Computed values

At the r2SCAN+rVV10 level, monoclinic perovskite BiScO3 shows a net magnetic moment μ of 0.0 μB per atom.

At the r2SCAN+rVV10 level, Nb3Bi (Pm-3n) shows a net magnetic moment μ of 0.0 μB per atom.

At the optB86b-vdW level, Sr3CaN2Cl2 (Cm) shows a net magnetic moment μ of 0.0 μB per atom.

At the HSE06+D3 level, Sb2TeS5 (Cmcm) shows a net magnetic moment μ of 0.0 μB per atom.